DFT results

InAl2BN4 (Cm)
functional: PBE+D3(BJ)
remark: doubtful
hole conductivity effective mass (directional harmonic mean): 0.845 m0

Ge3SSeTe (I4mm)
functional: PET-OMat-S (machine-learned potential)
lowest q = 0 optical phonon frequency ν_opt (minus sign if imaginary): -112.9 1/cm

Sr3FeN3 (P63/m)
functional: PW91
remark: not the ground state
total magnetic moment per atom: 0.30 Bohr magnetons per atom

α-mercury sulfide
functional: PET-OMat-S+D3(BJ) (machine-learned potential)
lowest q = 0 optical phonon frequency ν_opt (minus sign if imaginary): 37.81 1/cm

MnFePtNi9 (P4mm)
functional: DFT (r2SCAN)
total magnetic moment per atom: 1.14 Bohr magnetons per atom

BaNaAl8 (Cmmm)
functional: PET-OMAD-S (machine-learned potential)
ΔEf: -0.06 eV atom⁻¹

BeZnSe2 (P3m1)
functional: DFT (PBE)
computed lowest direct bandgap: 2.301 eV

Ba2N (R-3m)
functional: MACE-MPA-0 (machine-learned potential)
remark: doubtful: it includes the strain energy of another functional's geometry
ΔEf: -0.43 eV atom⁻¹